Calculated properties

[HSE] ilmenite-type LiNbO3, +4.5% shear, axes [1-100] and [11-20]: minimum optical phonon frequency ω_min at the Γ point (imaginary modes negative) = 127.5 1/cm
[PET-OMAD-S (machine-learned potential)] indium aluminum sulfide (InAlS2) [C2/c, No. 15]: minimum optical phonon frequency ω_min at the Γ point (imaginary modes negative) = 27.50 1/cm
[PBEsol+D3] SiNH6F [R3m, No. 160]: minimum optical phonon frequency ω_min at the Γ point (imaginary modes negative) = -251.4 1/cm
[MACE-MPA-0 (machine-learned potential)] MgSb4O8 [P-1, No. 2], in the MgBi4O8 lattice: minimum optical phonon frequency ω_min at the Γ point (imaginary modes negative) = -175.2 1/cm